Calculated properties

## Mg$_3$Te$_2$Se (Cmc2$_1$)
r2SCAN+rVV10 results
donor level depth E$_C$ − E$_D$ (hydrogenic model): 57.3 meV
donor Bohr radius: 17.5 Å
ε$_{static}$ (point-charge screening): 7.2

## tungsten dinitride (P6$_4$22)
r²SCAN results
donor level depth E$_C$ − E$_D$ (hydrogenic model): 9.6 meV
donor Bohr radius: 34.5 Å
ε$_{static}$ (point-charge screening): 21.7